Within DFT-LDA, the (010) surface of GaAl2B2N5 (Imm2) (7.1 Å film) is found to have an E_vac − E_CBM of 2.65 eV.
Within BLYP, K3CrH6(110) (Fm-3m) (thickness t = 11.9 Å) is found to have an E_vac − E_CBM of 1.08 eV.
Within DFT (PBEsol), S on the O site (SO) (site 2 of 2) in a sheet of ScOI (1/8 substitution) (remark: doubtful) is found to have an E_vac − E_CBM of 3.91 eV.
Within r²SCAN+D3(BJ), a 2D sheet of WMoS3Se (Pmn2_1) (thickness 1 layer) (remark: doubtful) is found to have an E_vac − E_CBM of 4.27 eV.